Computed values

## reaction Ru(C2H5)Cp(CO)2* + O* → Ru(C2H4)Cp(CO)2* + OH* on Ru(0001)
harmonic transition-state theory on RPBE//rev-vdW-DF2 results
log10 of the site-normalized forward rate constant in s⁻¹ at unit coverages, 200 °C: -6.9
log10 of the site-normalized forward rate constant in s⁻¹ at unit coverages, 300 °C: -3.5
log10 of the site-normalized forward rate constant in s⁻¹ at unit coverages, 400 °C: -1.1
log₁₀(k_−1/s⁻¹), reverse step, per site with θ = 1 for each reacting adsorbate, T = 300 °C: -7.6

## otherwise H-saturated Si(110), reaction SiH3CH3(g) → SiH3* + CH3* (dissociative adsorption) at two top atoms that surface each other across a trough (bare Si and bare Si), lateral cell area of 1.25 nm²
rev-vdW-DF2//r²SCAN+rVV10 results
remark: not checked against measurements
E$_{ads}$ before reaction (negative = bound): -0.25 eV
product energy referenced to the separated reactants: -2.21 eV

## amorphous In-Ga oxide (In:Ga = 3:1), In atom (bonded to 5 O; to 6 O without the defect; 2.04 Å from the defect) at an O vacancy (charge 0; the missing O was bonded to 1 In and 2 Ga; nearest metals Ga at 1.6 Å, Ga at 1.9 Å, In at 2.0 Å, Ga at 3.2 Å and In at 3.2 Å)
DFT (r2SCAN) results
remark: not checked against measurements; a learned potential made the glass; with the core hole its sign may differ
initial-state indium 1s core-electron binding energy minus its mean value in the film without defects: -0.26 eV
initial-state ΔBE(In 1s) vs. the same atom without the defect: 0.26 eV

## gaseous NiI2
ωB97M-V//PBE0-D3(BJ) results
multiplicity (2S + 1) of the ground state: 3

## monoclinic Ga$_2$O$_3$, Ni$_\text{Ga}$ defect, charge 0, spin 1/2, on the Ga site with 6 O at a mean 2.00 Å, about C1 symmetry, nucleus: O with 3 Ga at 1.88 to 2.12 Å and 1 Ni at 1.97 Å, 1.97 Å from the atom with the most spin
hybrid DFT (HSE06) results
¹⁷O principal hyperfine coupling constant (smallest in magnitude): -14.3 MHz
¹⁷O principal hyperfine coupling constant (middle by magnitude): -14.7 MHz
principal component of A(¹⁷O) with the largest absolute value: -16.1 MHz
core-polarisation term of the isotropic ¹⁷O HFCC: -0.97 MHz

## S replacing Ti at the (131) twin boundary of C54-type TiSi$_2$, areal solute density 1.37 atoms/nm², lattice parameters ordered a < b < c
DFT (r2SCAN) results
remark: not checked against measurements
E$_{seg}$ at the most stable site vs. the same site type in bulk TiSi$_2$ (negative if bound): -0.79 eV

## dissociative electron attachment to gas-phase RuO$_2$Cl$_2$ yielding O⁻ and RuOCl$_2$
B2GP-PLYP-D3(BJ)//ωB97X-D3(BJ) results
remark: not checked against measurements; a ground state's spin is unsure
minimum energy thermochemically required for the reaction at 0 K: 2.77 eV

## reactant complex of the gas-phase reaction Al(CH3CH(CH3)O)(CH3)2 + B(OH)(OSiH3)2 → Al(OB(OSiH3)2)(CH3)2 + CH3CH(CH3)OH, singlet; second reactant: a molecular model of boron's hydroxyl; surface modeled: silica
PW6B95-D3(BJ)//ωB97X-D3(BJ) results
remark: not checked against measurements
enthalpy relative to the separated reactants at 298 K: -120.8 kJ mol⁻¹

## bare Cu(100), Cl atom (bonded to 4 Cu of the surface) of reacted MoO2Cl2 (split into ClMoO2 (on Cu) and Cl (on Cu)), coverage 0.99 per nm²
PBEsol ΔSCF on r²SCAN+rVV10 geometries results
remark: its lab check passed, but had no case like this; other products may be lower
Cl 2p3/2 XPS peak position on a Fermi-referenced binding-energy scale calibrated with one measured line: 198.77 eV

## gas-phase dissociation Co(allyl)(CO)3⁺ → Co(CO)3⁺ + allyl
ωB97M-V//ωB97X-D3(BJ) results
remark: not checked against measurements; far from the other functionals; the double hybrid and the other functionals disagree
reaction energy for dissociation at 0 K: 2.22 eV

## the reaction CH3CCH* → CH3CC* + H* on Al/Ir-terminated IrAl(110)
harmonic transition-state theory on r²SCAN+rVV10//rev-vdW-DF2 results
remark: the same calculation in rev-vdW-DF2 missed its lab check on barriers
log10 of the forward rate constant in s⁻¹ at 200 °C: -1.3
log10 of the forward rate constant in s⁻¹ at 300 °C: 1.5
log10 of the forward rate constant in s⁻¹ at 400 °C: 3.4
log₁₀(k_−1/s⁻¹), reverse step, per site with θ = 1 for each reacting adsorbate, T = 300 °C: 3.7
base-10 logarithm of the reactive sticking coefficient at 300 °C: 0.0

## zinc-blende GaSb [F-43m]
DFT (PBEsol) results
remark: the host's gap nearly or wholly closes in this functional
isotropic on-site force constant of Sb: 9.0 eV/Å²

## zinc-blende Si$_{0.5}$Ge$_{0.5}$ [F$\bar{4}$3m], Si$_\text{i}$ defect, an ordered alloy, charge -1, spin 1/2, about C1 symmetry, nucleus: Si with 4 Ge at 2.38 to 2.40 Å, 5.17 Å from the atom with the most spin, the higher in isotropic coupling's size of 2 such
DD-PBE0 on HSE06 geometries results
remark: the state is in doubt; probably depends on the cell's size
Voronoi spin population of the atom: 0.011 electrons

## hydrogen interstitial in low-density a-InGaZnO$_4$ with a density of 4.75 g cm⁻³, charge state -1, H bonded to Ga (1.56 Å), closest O 2.65 Å away from H
DFT (r2SCAN) results
remark: a learned potential made the glass; this method's wavenumbers just missed their lab check
highest-frequency H vibrational mode (harmonic): 1916 1/cm
Q$_B$(H): -0.38 e

## pristine (0001) face of the α polymorph of Al$_2$O$_3$, ordered monolayer of the carboxylic acid C13H10O2 (R-COOH → RCOO* + H*, R = biphenyl-4-yl, H* on a surface anion), 2-molecule cell, 5.11 molecules/nm²
rev-vdW-DF2 results
remark: this kind of calculation missed its lab check; such tilts were far too large
mean tilt angle θ of the tails relative to the surface normal: 8 °

## Si$_{44}$N$_{62}$H$_{26}$ supercell representing amorphous SiN:H with 20 at% H, one Ar atom, lowest-energy interstitial site of one cell, centre 2.16 Å from the nearest pristine host atom, shortest contact with the host Ar···H 2.31 Å, static configuration
r²SCAN+rVV10 results
remark: the glass is a bond-switching model
Bader effective charge of argon: -0.02 e
maximum atomic displacement of the glass: 0.30 Å
glass strain energy: 0.15 eV

## unsupported (010) nanosheet comprising 4 cationic layers of orthorhombic Pca21-ZrO$_2$, polar c axis, 2 O replaced with F (2 F per O) on each face of a 27 Å² surface cell
r²SCAN+rVV10 results
remark: not checked against measurements; it may have no barrier to the lower form; only metastable
effective coordination number (ECN) in cation layer 1, counting from the face with higher E$_{vac}$: 6.3
effective coordination number (ECN) in cation layer 2, counting from the face with higher E$_{vac}$: 6.8
effective coordination number (ECN) in cation layer 3, counting from the face with higher E$_{vac}$: 6.5
effective coordination number (ECN) in cation layer 4, counting from the face with higher E$_{vac}$: 6.6

## gas-phase reaction Zr(CH2tBu)Cl3 → ZrCl3 + CH2tBu
a collision-limit estimate on r²SCAN-D4//PBE0-D3(BJ) results
remark: not checked against measurements
log10 k$_∞$ (s⁻¹), upper bound, 200 °C: -9.6
log10 k$_∞$ (s⁻¹), upper bound, 300 °C: -4.5
log10 k$_∞$ (s⁻¹), upper bound, 400 °C: -0.9

## rhombohedral Rh$_3$Se$_8$ [R$\bar{3}$], cell and coordinates from the r²SCAN meta-GGA
DFT (r2SCAN) results
specific Sharvin conductance, (0001) plane: 0.0837 ×10¹⁵ S/m²
specific Sharvin conductance, (10$\bar{1}$0) plane: 0.249 ×10¹⁵ S/m²
specific Sharvin conductance, (11$\bar{2}$0) plane: 0.246 ×10¹⁵ S/m²
specific Sharvin conductance, (10$\bar{1}$1) plane: 0.209 ×10¹⁵ S/m²

## elementary step SiCH3* + * → CH3* + Si* on θ-CuAl2(001) with Al termination
rev-vdW-DF2 results
remark: this method missed its lab check
E$_a$ from the adsorbed reactant: 0.79 eV

## gaseous Ti(GeH3)Cl3, name: trichloro(germyl)titanium
ωB97X-D3(BJ) results
Hirshfeld charge of the titanium atom: 0.35 e
Hirshfeld charge on the germyl ligand: 0.02 e
Hirshfeld charge on each Cl atom: -0.12 e

## polar orthorhombic (Pca21) HfO2 with In on 3.12% of the cation sites and Ta on 3.12% of the cation sites, stress-free, one quasi-random Hf30InTaO64 cell, single domain, axis 1 the long one and 3 along the polarization as counted from fluorite
DFT (r2SCAN) results
remark: not checked against measurements
C11: 374 GPa
C22: 413 GPa
C33: 405 GPa
C23: 133 GPa
C13: 107 GPa
C12: 143 GPa

## hydroxylated m-HfO$_2$($\bar{1}$11) slab with 2.3 singly coordinated and 2.3 bridge-bonded OH groups per nm² of surface, surface Hf atom (bonded to 6 O, and to Cl of the adsorbate; 1.8 Å below the adsorbate-free surface's top heavy atom; one of 2 alike) beside intact adsorbed Si(nPr)Cl3, at a coverage of 0.76/nm²
PBEsol ΔSCF on r²SCAN+rVV10 geometries results
remark: its lab check passed, but had no case like this; its calibration, in a metal, may not carry over; at best metastable, as a reacted form is lower; less sure for a transition metal in a compound
Hf 4f7/2 core ionization energy (relative to the vacuum level of the surface with no adsorbate, calibrated using one experimental peak): 21.02 eV

## Cu single atom on a free-standing 1H-MoSe$_2$ monolayer with a single O-for-Se substitution in the top Se layer, adsorbed state reached from the upper face, periodic substrate layer of 81 atoms
HSE06+rVV10 on r²SCAN+rVV10 geometries results
energy of the highest occupied state referenced to the atom-side vacuum level: -4.42 eV
E$_{LUMO}$ − E$_{vac}$ (atom side): -3.86 eV

## t-phase ZrO$_2$ (P42/nmc) with 6.25% Zn (cation-site basis) and 3.12% compensating O vacancies (O-site basis), cell and ions relaxed to zero stress, single Zr$_{30}$Zn$_2$O$_{62}$ SQS cell
r²SCAN+rVV10 results
average AIM (Bader) charge of Zn: 1.38 e
average AIM (Bader) charge of Zr: 2.69 e
average AIM (Bader) charge of O: -1.35 e

## CuAuSn [I4/mmm]
r²SCAN + spin-orbit coupling results
remark: not checked against measurements
electron-phonon mass enhancement parameter λ: 0.489
λ$_{tr}$ along the a axis: 0.527
λ$_{tr}$ along the c axis: 0.469
ω$_{log}$: 7.43 meV

## α-TeO2 [P41212], Ta on Te's site
DD-RSH-CAM results
d$_{min}$(Ta–O), q = +1: 1.76 Å
Ta displacement from the ideal lattice site, charge state +1: 0.26 Å
d$_{min}$(Ta–O), q = -1: 1.82 Å
Ta displacement from the ideal lattice site, charge state -1: 0.11 Å

## GaN (wurtzite), Y content 8.33% of cation sites, (0001) thin film, 0% epitaxial strain, one Ga$_{44}$Y$_4$N$_{48}$ SQS supercell, lowest unconstrained path found for ferroelectric switching of 48 f.u.
r²SCAN+rVV10 results
transition-state volume per cation: 24.09 Å^3
transition-state c/a ratio: 1.649
calculated energy band gap (at the transition state): 2.16 eV

## dissociative electron ionisation of an isolated CuF$_2$ molecule into CuF⁺, atomic fluorine and 2 outgoing electrons
B2GP-PLYP-D3(BJ)//ωB97X-D3(BJ) results
remark: not checked against measurements
minimum energy thermochemically required for the reaction at 0 K: 14.25 eV

## hydrolysis of the Ge–O bond of Ge(OH)$_3$-OSi(OH)$_3$ (a cluster model of SiGe oxide) in aqueous solution, associative reaction in pure water with 3 more waters included explicitly
ωB97M-V/SMD//B3LYP-D4 results
remark: this method missed its lab check; the change with temperature is unreliable
ΔG‡(80 °C, largest rise from reactants or any earlier minimum): 62.1 kJ mol⁻¹
per-bond log10 TST rate (rate in s⁻¹) in water alone at T = 80 °C: 3.7
ΔG‡(160 °C, largest rise from reactants or any earlier minimum): 79.9 kJ mol⁻¹
per-bond log10 TST rate (rate in s⁻¹) in water alone at T = 160 °C: 3.3

## the reaction CF2* → CF* + F* on Rh(111)
rev-vdW-DF2 results
remark: not checked against measurements
ΔE of reaction with adsorbates at infinite separation: -0.68 eV

## a 4-layer stack of MoS2 in AbA CaC BcB CbC stacking, sites lettered from the bottom, anions in capitals
r²SCAN+rVV10 results
interlayer spacing between layers 1 and 2 from the bottom (nearest atomic planes): 3.099 Å
interlayer spacing between layers 2 and 3 from the bottom (nearest atomic planes): 3.092 Å
interlayer spacing between layers 3 and 4 from the bottom (nearest atomic planes): 3.120 Å